Relaxed structures from a DFT study of these cases:
- tetrakis(tert-butoxo)hafnium adsorbed on bare amorphous Al2O3
- the reaction Hf(OtBu)4 → Hf(OtBu)3* + OtBu* (Hf(OtBu)4 = tetrakis(tert-butoxo)hafnium) on bare amorphous Al2O3

They can include metastable forms and reference structures, such as a clean host or a free molecule. Learned potentials proposed many of the starting structures, and made any amorphous part.

A slab (Al36C16H42HfO61), relaxed in r2SCAN+rVV10 with the first 52 atoms held:
156
Lattice="10.3634 0 0 -0.0736 10.699 0 0 0 32.5" pbc="T T F"
H 0.559 4.656 6
H 9.607 0.713 6.198
H 5.632 10.403 6.731
O 0.467 5.129 6.828
O 9.748 10.666 6.761
H 9.216 6.821 7.071
O 5.081 10.394 7.52
H 5.85 3.325 7.611
H 1.074 0.032 7.696
O 8.667 6.339 7.703
O 9.895 2.857 7.856
O 7.309 9.059 7.923
O 7.394 1.112 8.008
O 5.21 2.731 8.013
O 2.407 3.369 8.13
Al 9.449 4.684 8.081
Al 1.776 5.05 8.104
O 2.843 6.349 8.106
Al 8.641 10.293 8.097
O 1.708 0.529 8.281
Al 1.059 2.227 8.485
Al 5.694 1.061 8.626
O 7.882 4.029 8.639
O 9.609 8.793 8.656
Al 8.473 2.212 8.85
Al 5.698 9.097 8.78
Al 8.071 7.672 8.858
O 3.776 9.044 9.201
Al 3.864 3.176 9.336
O 0.419 4.942 9.326
O 9.387 0.712 9.424
Al 3.141 7.388 9.432
O 4.031 1.361 9.509
O 6.329 7.542 9.528
Al 2.936 10.63 9.5
O 5.972 10.427 9.972
Al 6.879 4.149 10.114
O 0.801 2.328 10.245
O 5.134 4.168 10.174
Al 10.305 8.272 10.16
O 1.593 7.613 10.329
O 9.011 7.104 10.36
O 7.605 2.534 10.503
O 2.728 4.054 10.619
Al 0.226 0.58 10.739
O 4.096 6.629 10.674
Al 0.954 4.024 10.782
O 1.936 10.629 10.955
O 7.274 5.504 11.122
Al 5.875 6.843 11.183
O 9.971 9.604 11.252
Al 4.009 4.947 11.604
Al 5.874 10.143 11.7
Al 8.93 6.038 11.778
O 10.179 4.676 11.93
Al 8.082 1.824 12.036
O 9.779 1.418 12.128
Al 1.804 7.192 12.063
O 6.283 8.402 12.136
O 0.053 7.334 12.534
O 7.209 0.383 12.568
O 5.207 5.957 12.646
O 4.351 10.548 12.559
O 4.52 3.497 12.732
O 2.42 5.637 12.657
Al 2.459 10.388 12.671
O 2.589 8.501 12.915
Al 10.023 9.041 12.941
O 2.188 1.516 13.282
O 7.546 2.781 13.489
O 0.808 10.242 13.482
O 8.573 5.6 13.557
Al 0.387 1.298 13.65
Al 10.078 4.644 13.717
Al 3.385 2.636 13.818
Al 6.884 8.381 13.81
Al 5.855 3.181 13.904
O 8.507 9.066 13.87
O 10.243 3.01 14.243
Al 4.798 0.038 14.335
Al 7.82 0.021 14.352
Al 2.408 5.41 14.43
Al 5.129 6.073 14.356
O 4.843 1.796 14.514
O 6.206 9.814 14.601
O 9.33 0.85 14.679
Al 2.677 8.397 14.712
O 6.539 7.033 14.822
O 2.931 3.88 14.903
O 6.033 4.63 14.925
O 0.706 5.576 14.868
O 3.547 6.726 14.923
Al 8.625 2.485 15.005
O 3.425 9.899 15.049
Al 7.663 5.568 15.088
O 1.134 8.209 15.452
O 7.273 1.342 15.727
O 8.43 4.021 15.905
Al 0.144 6.934 15.898
H 1.576 2.124 16.096
O 8.832 6.448 16.182
H 7.441 9.446 16.719
H 0.424 0.981 16.832
H 5.153 10.444 16.812
C 1.361 1.521 16.981
H 2.161 0.785 17.096
C 7.088 0.86 17.093
H 5.022 1.489 17.081
H 8.878 10.43 17.092
C 7.82 10.278 17.318
C 5.607 0.611 17.355
H 2.832 3.743 17.434
Hf 9.398 4.834 17.519
H 2.893 7.657 17.48
O 0.511 6.354 17.596
H 7.059 2.871 17.846
H 0.863 9.015 17.789
H 8.655 2.087 17.942
C 7.578 1.935 18.044
O 0.24 3.401 17.964
H 5.649 4.951 17.98
H 6.826 7.224 18.059
C 1.278 2.449 18.186
H 3.038 6.049 18.208
C 2.602 3.188 18.346
H 5.456 0.406 18.419
C 2.681 7.066 18.371
H 7.738 9.974 18.365
H 3.409 2.472 18.521
C 1.192 7.066 18.672
C 0.645 8.488 18.72
O 8.129 5.081 18.924
H 9.928 8.475 18.878
H 7.389 1.647 19.08
C 5.739 4.907 19.07
C 6.902 7.123 19.144
H 2.567 3.87 19.197
H 3.233 7.505 19.207
H -0.001 1.123 19.325
H 5.776 3.86 19.372
C 0.933 1.674 19.454
H 4.843 5.355 19.503
C 6.98 5.654 19.544
H 7.801 7.649 19.474
H 1.105 9.038 19.544
H 6.033 7.604 19.6
H 1.724 0.958 19.688
H 1.209 5.292 19.913
C 0.888 6.333 19.97
H 10.18 6.353 20.181
H 0.819 2.358 20.298
H 1.409 6.81 20.802
C 7.148 5.506 21.052
H 7.258 4.452 21.315
H 8.037 6.041 21.391
H 6.28 5.909 21.579
